Relaxed structures from a DFT study of these cases:
- P on Si's site with added H near the interface of SiO2 on the polar faces of 4H-SiC
- P on Si's site near the interface of SiO2 on the polar faces of 4H-SiC

They can include metastable forms and reference structures, such as a clean host or a free molecule. Learned potentials proposed many of the starting structures, and made any amorphous part.

A periodic cell (C91H9O63PSi119), relaxed in r2SCAN:
283
Lattice="11.0972 0 0 -0.4268 11.089 0 -0.8096 0.6209 25.9901" pbc="T T T"
C 4.06 4.635 0.499
C 4.932 1.634 0.643
C 3.171 7.625 0.621
C 7.96 1.042 0.73
C 0.971 5.301 0.719
C 6.157 6.863 0.694
C 8.275 9.028 0.695
C 10.85 0.113 0.756
C 1.886 2.382 0.75
C 10.013 3.052 0.775
C 7.031 3.889 0.769
C 9.183 6.067 0.806
C 0.183 8.29 0.795
C 5.302 9.816 0.776
C 2.318 10.56 0.751
Si 3.625 2.898 1.228
Si 2.753 5.853 1.163
Si 6.596 2.175 1.344
Si 5.737 5.13 1.286
Si 7.853 7.322 1.344
Si 4.877 8.085 1.327
Si 1.896 8.818 1.335
Si 7.032 10.321 1.263
Si 1.459 0.662 1.371
Si 0.606 3.578 1.373
Si 8.737 4.317 1.379
Si -0.226 6.586 1.426
Si 9.982 9.5 1.369
Si 4.033 11.042 1.357
Si 9.632 1.367 1.488
C 2.75 5.843 3.12
C 6.596 2.152 3.233
C 3.62 2.898 3.157
C 5.726 5.111 3.187
C 7.874 7.319 3.227
C 4.878 8.072 3.212
C 1.906 8.804 3.223
C 7.032 10.312 3.184
C 4.035 11.036 3.237
C 1.469 0.669 3.251
C 9.6 1.392 3.324
C 0.619 3.608 3.253
C 8.735 4.356 3.25
C -0.222 6.572 3.28
C 9.999 9.523 3.251
Si 5.309 3.386 3.837
Si 2.34 4.125 3.815
Si 7.437 5.591 3.842
Si 4.448 6.341 3.818
Si 1.496 7.073 3.845
Si 6.591 8.572 3.831
Si 6.172 0.429 3.859
Si 3.185 1.178 3.851
Si 0.21 1.895 3.913
Si 8.299 2.639 3.89
Si 10.443 4.841 3.879
Si 9.581 7.806 3.879
Si 3.606 9.307 3.862
Si 0.621 10.027 3.871
Si 8.723 10.755 3.89
C 5.312 3.38 5.739
C 2.343 4.125 5.729
C 7.438 5.592 5.731
C 4.452 6.343 5.725
C 1.491 7.073 5.745
C 6.59 8.566 5.735
C 6.173 0.418 5.754
C 3.186 1.172 5.755
C 0.202 1.897 5.789
C 8.299 2.647 5.778
C 10.442 4.845 5.756
C 9.583 7.809 5.765
C 3.605 9.303 5.758
C 0.626 10.031 5.761
C 8.72 10.764 5.768
Si -0.219 6.568 6.346
Si 7.859 7.318 6.337
Si 1.484 0.668 6.4
Si 9.578 1.403 6.386
Si 6.589 2.141 6.379
Si 3.613 2.891 6.383
Si 0.64 3.626 6.377
Si 8.731 4.383 6.386
Si 5.727 5.109 6.356
Si 2.761 5.843 6.379
Si 4.883 8.067 6.37
Si 1.902 8.799 6.397
Si 10.013 9.549 6.383
Si 7.02 10.278 6.405
Si 4.039 11.026 6.391
C 5.716 5.106 8.243
C -0.211 6.546 8.223
C 7.837 7.302 8.213
C 10.022 9.593 8.242
C 1.486 0.674 8.29
C 9.573 1.421 8.259
C 6.593 2.139 8.263
C 3.614 2.885 8.285
C 0.65 3.62 8.258
C 8.752 4.455 8.279
C 2.755 5.843 8.279
C 4.885 8.064 8.267
C 1.887 8.79 8.286
C 7.03 10.268 8.295
C 4.038 11.02 8.289
Si 7.002 3.88 8.843
Si 7.878 0.914 8.916
Si 4.888 1.654 8.939
Si 1.914 2.396 8.925
Si 10.038 3.137 8.856
Si 4.029 4.604 8.919
Si 1.06 5.326 8.91
P 9.203 6.295 8.893
Si 6.143 6.817 8.888
Si 3.176 7.572 8.918
Si 0.13 8.302 8.917
Si 8.354 9.013 8.919
Si 5.321 9.785 8.923
Si 2.327 10.515 8.916
Si -0.662 11.291 8.9
H 9.565 7.77 9.45
C 10.054 3.087 10.718
C 6.975 3.842 10.695
C 9.15 6.079 10.668
C 7.877 0.922 10.832
C 1.907 2.407 10.834
C 4.035 4.607 10.829
C 1.051 5.337 10.822
C 6.161 6.825 10.787
C 3.191 7.565 10.827
C 0.201 8.296 10.811
C 8.287 9.05 10.818
C 5.307 9.782 10.831
C 2.325 10.522 10.809
C -0.668 11.273 10.799
C 4.877 1.647 10.871
Si 8.722 4.321 11.108
Si 1.47 0.672 11.416
Si 5.767 5.089 11.4
Si -0.245 6.561 11.412
Si 7.867 7.306 11.405
Si 1.9 8.799 11.432
Si 10.013 9.544 11.411
Si 9.587 1.418 11.458
Si 6.6 2.158 11.457
Si 3.599 2.898 11.506
Si 0.603 3.616 11.466
Si 2.764 5.842 11.462
Si 4.897 8.06 11.47
Si 7.014 10.282 11.453
Si 4.018 10.995 11.484
C 8.737 4.342 12.833
C 1.475 0.676 13.276
C 5.812 5.079 13.281
C -0.29 6.53 13.308
C 7.899 7.267 13.296
C 1.879 8.796 13.309
C 10.015 9.561 13.282
C 7.016 10.281 13.344
C 9.582 1.452 13.441
C 6.616 2.175 13.393
C 0.563 3.624 13.42
C 2.78 5.857 13.37
C 4.917 8.053 13.416
C 4.017 10.979 13.409
C 3.581 2.919 13.471
Si 7.632 5.434 13.811
Si 8.352 2.877 13.891
Si 10.193 4.789 13.864
Si 4.551 6.298 13.936
Si 1.42 7.072 13.909
Si 9.594 7.817 13.861
Si 0.618 10.045 13.902
Si 8.726 10.778 13.946
Si 6.164 0.427 13.977
Si 3.161 1.145 13.972
Si 0.224 1.871 14.005
Si 5.344 3.41 13.974
Si 6.658 8.528 13.977
Si 3.556 9.216 14.046
Si 2.245 4.193 14.054
C 8.715 4.404 15.159
H 1.248 7.14 15.355
O 9.535 7.946 15.493
O 0.672 10.213 15.549
O 6.047 0.435 15.593
O 2.958 1.029 15.605
O 5.507 3.622 15.608
O 4.787 6.162 15.566
O 6.987 8.561 15.61
O 8.73 10.521 15.579
O 0.429 1.661 15.668
O 1.992 4.477 15.672
O 3.33 8.943 15.665
Si 8.484 9.009 16.146
Si 1.532 0.547 16.236
H 8.695 4.444 16.245
Si 5.182 4.912 16.534
H 10.394 1.747 17.103
Si 2.395 5.131 17.11
O 2.438 6.747 17.104
Si 3.078 8.243 17.123
Si 6.215 0.746 17.155
O 7.441 1.785 17.319
O 3.876 4.567 17.424
O 6.273 5.28 17.663
O 8.753 8.961 17.714
O 4.879 1.451 17.759
O 4.54 8.172 17.798
O 1.227 11.507 17.837
O 6.077 10.402 17.871
O 10.007 1.523 17.962
O 2.089 9.105 18.075
O 1.494 4.58 18.336
Si 8.598 2.152 18.388
O 8.72 3.775 18.518
Si 5.576 9.064 18.645
O 8.948 6.482 18.701
Si 8.389 7.987 18.948
Si 1.477 10.326 18.948
O 6.777 8.065 19.055
Si 4.552 2.214 19.156
O 2.989 2.6 19.287
Si 5.881 5.038 19.26
O 5.487 3.482 19.42
Si 8.701 5.077 19.485
O 0.059 10.019 19.649
Si 1.878 3.702 19.66
H 4.831 5.934 19.733
O 8.146 1.454 19.779
O 4.849 9.554 19.987
O 7.228 5.23 20.14
O 0.524 2.994 20.202
O 2.501 10.667 20.179
O 4.964 1.163 20.305
O 9.047 8.586 20.283
O 9.801 4.87 20.644
Si 4.054 10.763 20.681
Si 10.088 9.696 20.819
O 2.431 4.653 20.882
Si 8.661 1.169 21.279
Si -0.52 3.604 21.297
O 9.247 10.99 21.308
O 9.515 2.479 21.727
O 1.051 6.705 21.751
O -0.229 9.035 22.076
O 7.345 0.932 22.212
Si 1.648 5.253 22.176
O 4.516 10.663 22.231
O 0.406 4.224 22.498
Si 0.194 7.644 22.755
Si 5.619 11.523 23.071
O 9.965 6.801 23.197
O 2.53 5.517 23.508
O 5.218 1.572 23.832
O 1.142 7.919 24.046
O 8.832 4.464 24.094
O 4.107 3.702 24.221
O 9.765 2.035 24.311
O 5.08 5.991 24.307
O 3.937 8.184 24.263
O 6.678 8.248 24.274
O 2.387 10.118 24.329
O 8.708 10.378 24.327
O 6.16 10.654 24.308
O -0.001 11.24 24.328
O 2.62 1.586 24.363
Si 9.591 5.881 24.466
Si 3.678 5.179 24.605
Si 4.073 2.207 24.75
Si 5.321 7.515 24.816
Si 2.442 8.563 24.762
Si 7.317 9.671 24.833
Si 1.499 11.321 24.899
Si 9.632 11.628 24.882
Si 8.798 3.124 25.039
O 7.445 2.143 25.32
O -0.093 5.666 25.279
O 8.55 6.769 25.347
H 0.997 3.015 25.645
H 6.25 4.494 25.665
H -0.646 8.865 25.689
H 4.458 10.447 25.674

A periodic cell (C91H9O63PSi119), relaxed in r2SCAN:
283
Lattice="11.0972 0 0 -0.4268 11.089 0 -0.8096 0.6209 25.9901" pbc="T T T"
C 4.052 4.644 0.497
C 4.924 1.643 0.637
C 3.159 7.634 0.615
C 7.95 1.052 0.723
C 1.877 2.391 0.749
C 0.962 5.31 0.718
C 6.147 6.873 0.689
C 8.266 9.038 0.692
C 2.308 10.569 0.746
C 10.841 0.121 0.753
C 10.003 3.061 0.775
C 7.023 3.901 0.769
C 9.173 6.077 0.805
C 0.172 8.298 0.792
C 5.292 9.826 0.77
Si 3.617 2.907 1.224
Si 2.744 5.862 1.16
Si 6.587 2.186 1.339
Si 5.729 5.141 1.285
Si 7.842 7.332 1.34
Si 4.864 8.095 1.319
Si 1.884 8.827 1.331
Si 7.022 10.334 1.255
Si 1.45 0.67 1.368
Si 0.596 3.587 1.374
Si 8.728 4.328 1.382
Si -0.235 6.595 1.425
Si 9.972 9.509 1.367
Si 4.023 11.052 1.351
Si 9.622 1.374 1.484
C 2.741 5.853 3.115
C 1.459 0.676 3.249
C 6.586 2.164 3.227
C 3.612 2.907 3.153
C 5.719 5.123 3.187
C 7.86 7.333 3.222
C 4.861 8.083 3.201
C 1.892 8.814 3.221
C 9.988 9.531 3.249
C 7.022 10.328 3.175
C 4.024 11.047 3.231
C 9.591 1.398 3.319
C 0.611 3.617 3.253
C 8.726 4.368 3.256
C -0.233 6.582 3.28
Si 3.174 1.188 3.848
Si 5.301 3.399 3.835
Si 2.335 4.135 3.811
Si 7.428 5.608 3.845
Si 4.438 6.352 3.815
Si 1.488 7.08 3.843
Si 6.571 8.591 3.814
Si 6.159 0.444 3.851
Si 0.2 1.901 3.91
Si 8.291 2.643 3.885
Si 10.438 4.852 3.883
Si 9.567 7.815 3.877
Si 3.592 9.318 3.854
Si 0.607 10.034 3.871
Si 8.714 10.762 3.889
C 6.157 0.439 5.745
C 5.308 3.395 5.738
C 2.343 4.132 5.721
C 7.434 5.617 5.741
C 4.443 6.355 5.722
C 1.483 7.078 5.742
C 6.557 8.598 5.704
C 3.174 1.183 5.753
C 0.194 1.897 5.782
C 8.294 2.646 5.771
C 10.442 4.854 5.766
C 9.562 7.817 5.762
C 3.587 9.317 5.75
C 0.607 10.034 5.767
C 8.711 10.766 5.772
Si -0.233 6.59 6.348
Si 7.824 7.367 6.328
Si 1.474 0.671 6.399
Si 9.577 1.403 6.392
Si 6.582 2.156 6.376
Si 3.61 2.901 6.382
Si 0.649 3.621 6.371
Si 8.724 4.382 6.357
Si 5.723 5.125 6.358
Si 2.755 5.846 6.387
Si 4.862 8.084 6.361
Si 1.89 8.803 6.387
Si 9.996 9.539 6.395
Si 6.998 10.3 6.386
Si 4.026 11.038 6.384
C 0.692 3.583 8.231
C 8.744 4.317 8.232
C 5.729 5.128 8.245
C -0.158 6.596 8.213
C 7.698 7.488 8.175
C 1.482 0.657 8.291
C 9.591 1.383 8.265
C 6.591 2.155 8.262
C 3.63 2.886 8.285
C 2.769 5.829 8.285
C 4.837 8.088 8.259
C 1.883 8.792 8.281
C 9.995 9.536 8.282
C 6.99 10.326 8.281
C 4.027 11.032 8.283
H 8.437 6.768 8.505
Si 6.993 3.884 8.847
Si 7.88 0.944 8.917
Si 4.893 1.659 8.939
Si 1.933 2.381 8.917
Si 10.089 3.099 8.871
Si 4.04 4.61 8.92
Si 1.053 5.297 8.932
Si 6.102 6.862 8.879
Si 3.161 7.559 8.916
Si 0.176 8.307 8.908
Si 8.266 9.104 8.893
Si 5.295 9.798 8.917
Si 2.328 10.516 8.916
Si -0.663 11.259 8.911
P 9.766 5.554 9.089
C 10.064 3.06 10.737
C 6.994 3.848 10.7
C 9.2 6.076 10.686
C 7.883 0.921 10.833
C 1.919 2.397 10.833
C 4.052 4.603 10.834
C 1.085 5.329 10.848
C 6.161 6.828 10.776
C 3.192 7.561 10.828
C 0.189 8.277 10.802
C 8.297 9.051 10.788
C 5.31 9.782 10.826
C 2.33 10.514 10.808
C -0.66 11.258 10.808
C 4.887 1.646 10.873
Si 8.74 4.297 11.152
Si 7.88 7.304 11.349
Si 1.478 0.666 11.418
Si 5.778 5.092 11.4
Si 1.899 8.79 11.428
Si 10.015 9.533 11.406
Si 7.019 10.279 11.444
Si 9.595 1.4 11.473
Si 6.61 2.157 11.462
Si 3.609 2.895 11.507
Si 0.618 3.607 11.474
Si 2.785 5.837 11.476
Si -0.213 6.543 11.452
Si 4.901 8.059 11.467
Si 4.024 10.993 11.484
C 8.747 4.324 12.865
C 1.482 0.669 13.278
C 5.824 5.077 13.284
C -0.27 6.522 13.338
C 7.916 7.26 13.262
C 1.883 8.789 13.306
C 10.021 9.549 13.278
C 7.025 10.273 13.334
C 6.624 2.169 13.399
C 0.575 3.615 13.432
C 2.797 5.853 13.386
C 4.925 8.048 13.411
C 4.024 10.973 13.408
C 9.589 1.44 13.456
C 3.59 2.913 13.474
Si 7.642 5.435 13.816
Si 8.358 2.865 13.918
Si 10.207 4.779 13.888
Si 4.565 6.294 13.942
Si 1.438 7.068 13.926
Si 9.602 7.807 13.858
Si 0.623 10.037 13.9
Si 8.732 10.766 13.947
Si 6.172 0.418 13.975
Si 3.169 1.139 13.974
Si 0.232 1.863 14.012
Si 5.353 3.407 13.977
Si 6.671 8.517 13.957
Si 3.564 9.21 14.043
Si 2.257 4.187 14.062
C 8.724 4.406 15.182
H 1.275 7.152 15.372
O 9.534 7.932 15.49
O 0.676 10.204 15.548
O 6.057 0.418 15.592
O 2.967 1.017 15.606
O 5.516 3.62 15.61
O 4.806 6.162 15.573
O 6.991 8.543 15.593
O 8.731 10.506 15.579
O 0.438 1.652 15.674
O 2.001 4.471 15.68
O 3.334 8.934 15.662
Si 8.483 8.993 16.141
Si 1.541 0.537 16.237
H 8.702 4.454 16.268
Si 5.195 4.909 16.539
H 10.405 1.736 17.11
Si 2.406 5.123 17.116
O 2.45 6.74 17.113
Si 3.085 8.237 17.123
Si 6.223 0.736 17.153
O 7.449 1.776 17.312
O 3.888 4.562 17.427
O 6.285 5.274 17.669
O 8.749 8.947 17.709
O 4.887 1.443 17.755
O 4.548 8.17 17.795
O 1.235 11.5 17.838
O 6.086 10.396 17.876
O 10.012 1.514 17.966
O 2.095 9.098 18.074
O 1.504 4.572 18.341
Si 8.603 2.144 18.386
O 8.726 3.766 18.517
Si 5.582 9.057 18.648
O 8.952 6.472 18.699
Si 8.391 7.976 18.946
Si 1.481 10.318 18.948
O 6.78 8.054 19.059
Si 4.562 2.205 19.154
O 3 2.595 19.291
Si 5.891 5.028 19.265
O 5.5 3.471 19.419
Si 8.708 5.067 19.485
O 0.061 10.014 19.645
Si 1.887 3.694 19.666
H 4.839 5.921 19.74
O 8.144 1.449 19.776
O 4.852 9.544 19.99
O 7.237 5.22 20.146
O 0.534 2.983 20.206
O 2.504 10.659 20.179
O 4.971 1.152 20.301
O 9.052 8.578 20.278
O 9.812 4.862 20.639
Si 4.057 10.755 20.681
Si 10.088 9.693 20.814
O 2.434 4.649 20.887
Si 8.659 1.164 21.275
Si -0.514 3.594 21.297
O 9.243 10.983 21.302
O 9.517 2.471 21.724
O 1.043 6.699 21.748
O -0.229 9.035 22.073
O 7.343 0.931 22.21
Si 1.645 5.251 22.177
O 4.517 10.659 22.232
O 0.407 4.217 22.5
Si 0.189 7.642 22.751
Si 5.615 11.528 23.068
O 9.956 6.806 23.194
O 2.523 5.522 23.509
O 5.208 1.579 23.82
O 1.136 7.92 24.041
O 8.822 4.473 24.09
O 4.104 3.711 24.217
O 9.755 2.045 24.311
O 5.074 6.001 24.303
O 3.927 8.193 24.259
O 6.669 8.259 24.268
O 2.374 10.124 24.322
O 8.701 10.386 24.323
O 6.154 10.668 24.312
O -0.01 11.252 24.322
O 2.613 1.594 24.358
Si 9.58 5.889 24.464
Si 3.673 5.187 24.604
Si 4.067 2.215 24.743
Si 5.312 7.525 24.811
Si 2.432 8.57 24.757
Si 7.31 9.681 24.83
Si 1.489 11.33 24.894
Si 9.623 11.638 24.879
Si 8.787 3.135 25.037
O 7.431 2.158 25.315
O -0.104 5.675 25.278
O 8.538 6.776 25.346
H 0.985 3.024 25.644
H 6.246 4.51 25.664
H -0.659 8.871 25.686
H 4.447 10.458 25.667

A periodic cell (C91H9O63PSi119, charge +1, net moment 1 μB), relaxed in r2SCAN:
283
Lattice="11.0972 0 0 -0.4268 11.089 0 -0.8096 0.6209 25.9901" pbc="T T T"
C 4.053 4.643 0.498
C 4.923 1.643 0.638
C 3.159 7.633 0.614
C 7.951 1.052 0.723
C 1.877 2.39 0.75
C 0.962 5.309 0.718
C 6.148 6.873 0.69
C 8.267 9.036 0.693
C 2.308 10.568 0.747
C 10.841 0.12 0.755
C 10.003 3.06 0.777
C 7.024 3.9 0.77
C 9.174 6.076 0.806
C 0.172 8.297 0.793
C 5.292 9.825 0.769
Si 3.618 2.907 1.22
Si 2.744 5.862 1.154
Si 7.022 10.334 1.247
Si 6.586 2.185 1.335
Si 5.729 5.141 1.28
Si 7.843 7.331 1.337
Si 4.863 8.094 1.312
Si 1.885 8.826 1.327
Si 4.023 11.052 1.347
Si 1.45 0.668 1.365
Si 0.596 3.586 1.369
Si 8.728 4.326 1.377
Si -0.235 6.594 1.422
Si 9.972 9.508 1.363
Si 9.623 1.373 1.482
C 2.741 5.852 3.119
C 6.586 2.165 3.229
C 3.612 2.907 3.155
C 5.72 5.123 3.188
C 7.861 7.332 3.227
C 4.86 8.083 3.199
C 1.892 8.813 3.223
C 7.022 10.329 3.172
C 4.024 11.046 3.231
C 1.459 0.675 3.251
C 9.591 1.397 3.323
C 0.612 3.615 3.254
C 8.727 4.367 3.258
C -0.232 6.58 3.283
C 9.988 9.529 3.252
Si 6.159 0.443 3.845
Si 3.175 1.188 3.844
Si 5.301 3.398 3.83
Si 2.334 4.133 3.808
Si 7.428 5.606 3.84
Si 4.439 6.353 3.808
Si 1.488 7.08 3.839
Si 6.568 8.594 3.803
Si 3.591 9.318 3.849
Si 0.202 1.901 3.907
Si 8.29 2.642 3.88
Si 10.44 4.85 3.874
Si 9.569 7.813 3.874
Si 0.607 10.034 3.867
Si 8.713 10.759 3.883
C 6.156 0.44 5.744
C 5.308 3.396 5.738
C 2.341 4.132 5.727
C 7.437 5.614 5.748
C 4.447 6.356 5.721
C 1.482 7.077 5.749
C 6.552 8.603 5.696
C 3.585 9.318 5.75
C 3.174 1.183 5.753
C 0.195 1.9 5.788
C 8.295 2.646 5.775
C 10.444 4.851 5.764
C 9.566 7.812 5.772
C 0.607 10.035 5.768
C 8.711 10.762 5.771
Si 8.731 4.379 6.344
Si -0.23 6.579 6.339
Si 7.815 7.375 6.305
Si 1.476 0.671 6.396
Si 9.576 1.398 6.379
Si 6.579 2.156 6.371
Si 3.611 2.899 6.379
Si 0.646 3.623 6.371
Si 5.723 5.123 6.353
Si 2.761 5.847 6.373
Si 4.859 8.087 6.355
Si 1.89 8.806 6.382
Si 9.998 9.538 6.39
Si 6.995 10.303 6.38
Si 4.025 11.039 6.38
C 5.739 5.129 8.244
C -0.157 6.552 8.244
C 7.658 7.526 8.152
C 1.478 0.662 8.291
C 9.584 1.367 8.257
C 6.591 2.158 8.26
C 3.624 2.888 8.285
C 0.671 3.606 8.256
C 8.78 4.318 8.253
C 2.787 5.838 8.278
C 4.833 8.093 8.257
C 1.879 8.791 8.28
C 9.996 9.524 8.281
C 6.986 10.331 8.279
C 4.025 11.034 8.283
H 8.405 6.785 8.461
Si 7.87 0.941 8.92
Si 4.888 1.659 8.943
Si 1.931 2.383 8.929
Si 10.091 3.043 8.869
Si 6.988 3.878 8.857
Si 4.051 4.604 8.924
Si 1.122 5.301 8.93
Si 6.086 6.866 8.883
Si 3.165 7.572 8.921
Si 0.182 8.31 8.92
Si 8.262 9.118 8.896
Si 5.292 9.802 8.92
Si 2.327 10.52 8.919
Si -0.658 11.25 8.914
P 9.596 5.709 9.014
C 10.069 3.064 10.728
C 6.994 3.844 10.703
C 9.209 6.063 10.677
C 7.884 0.92 10.833
C 1.92 2.398 10.837
C 4.053 4.603 10.833
C 1.08 5.325 10.835
C 6.165 6.827 10.776
C 3.195 7.561 10.828
C 0.193 8.277 10.804
C 8.3 9.046 10.787
C 5.311 9.782 10.827
C 2.33 10.515 10.808
C -0.66 11.258 10.807
C 4.887 1.646 10.874
Si 8.737 4.284 11.148
Si 1.48 0.665 11.424
Si 5.779 5.091 11.407
Si -0.201 6.547 11.449
Si 7.876 7.307 11.362
Si 1.904 8.794 11.436
Si 10.016 9.534 11.412
Si 7.018 10.277 11.45
Si 9.595 1.399 11.477
Si 6.608 2.152 11.47
Si 3.611 2.894 11.517
Si 0.622 3.603 11.482
Si 2.788 5.837 11.478
Si 4.902 8.062 11.474
Si 4.025 10.993 11.49
C 8.754 4.33 12.859
C 1.484 0.669 13.278
C 5.827 5.076 13.284
C -0.27 6.521 13.326
C 7.92 7.258 13.26
C 1.885 8.789 13.307
C 10.023 9.55 13.277
C 7.027 10.273 13.335
C 6.627 2.17 13.4
C 0.576 3.615 13.428
C 2.796 5.852 13.381
C 4.927 8.048 13.412
C 4.026 10.973 13.409
C 9.592 1.441 13.451
C 3.592 2.914 13.477
Si 7.644 5.433 13.816
Si 8.361 2.866 13.916
Si 10.21 4.78 13.888
Si 4.566 6.294 13.946
Si 1.439 7.069 13.927
Si 9.605 7.809 13.859
Si 0.626 10.039 13.906
Si 6.173 0.418 13.983
Si 3.171 1.139 13.98
Si 0.236 1.862 14.016
Si 5.356 3.407 13.984
Si 6.672 8.518 13.962
Si 8.734 10.766 13.951
Si 2.258 4.187 14.068
Si 3.565 9.21 14.051
C 8.727 4.407 15.176
H 1.264 7.145 15.371
O 9.539 7.93 15.487
O 0.675 10.207 15.549
O 6.058 0.419 15.594
O 2.966 1.016 15.608
O 5.523 3.623 15.611
O 4.807 6.16 15.571
O 6.998 8.537 15.59
O 8.735 10.503 15.578
O 0.441 1.655 15.672
O 1.993 4.475 15.677
O 3.332 8.929 15.662
Si 8.488 8.991 16.148
Si 1.541 0.538 16.246
H 8.703 4.451 16.262
Si 5.194 4.91 16.546
H 10.413 1.757 17.129
Si 2.401 5.124 17.121
O 2.447 6.74 17.105
Si 3.085 8.237 17.131
Si 6.227 0.734 17.161
O 7.455 1.772 17.309
O 3.883 4.558 17.42
O 6.282 5.279 17.672
O 8.754 8.943 17.711
O 4.89 1.44 17.759
O 4.549 8.168 17.794
O 1.234 11.502 17.843
O 6.091 10.388 17.87
O 10.013 1.511 17.974
O 2.093 9.101 18.073
O 1.5 4.569 18.342
Si 8.602 2.145 18.391
O 8.725 3.768 18.51
O 8.954 6.47 18.698
Si 5.584 9.055 18.65
Si 8.393 7.972 18.952
Si 1.48 10.318 18.955
O 6.781 8.051 19.058
Si 4.562 2.204 19.158
O 3.001 2.595 19.288
Si 5.893 5.028 19.272
O 5.502 3.47 19.415
Si 8.711 5.066 19.485
O 0.058 10.013 19.646
Si 1.886 3.69 19.668
H 4.839 5.919 19.745
O 8.139 1.451 19.778
O 4.852 9.545 19.988
O 7.241 5.219 20.148
O 0.535 2.977 20.209
O 2.503 10.657 20.184
O 4.97 1.152 20.306
O 9.052 8.576 20.283
O 9.816 4.858 20.637
Si 4.057 10.753 20.684
Si 10.087 9.693 20.817
O 2.433 4.649 20.886
Si 8.658 1.164 21.277
Si -0.513 3.591 21.298
O 9.241 10.983 21.303
O 9.516 2.471 21.727
O 1.044 6.701 21.748
O -0.228 9.038 22.076
O 7.344 0.93 22.215
Si 1.644 5.251 22.175
O 4.518 10.654 22.235
O 0.406 4.217 22.502
Si 0.189 7.644 22.749
Si 5.615 11.524 23.068
O 9.956 6.807 23.195
O 2.522 5.523 23.509
O 5.209 1.574 23.825
O 1.133 7.919 24.044
O 8.819 4.474 24.094
O 4.106 3.71 24.22
O 9.756 2.045 24.314
O 5.076 5.998 24.307
O 3.929 8.191 24.261
O 6.672 8.255 24.27
O 2.377 10.125 24.324
O 8.703 10.384 24.326
O 6.153 10.666 24.317
O -0.01 11.249 24.324
O 2.611 1.596 24.361
Si 9.581 5.889 24.462
Si 3.674 5.186 24.598
Si 4.067 2.213 24.74
Si 5.314 7.523 24.808
Si 2.432 8.568 24.752
Si 7.311 9.678 24.827
Si 1.49 11.329 24.89
Si 9.623 11.637 24.876
Si 8.786 3.135 25.035
O 7.431 2.158 25.318
O -0.104 5.67 25.281
O 8.544 6.779 25.35
H 0.986 3.022 25.644
H 6.246 4.51 25.665
H -0.658 8.869 25.688
H 4.446 10.458 25.666
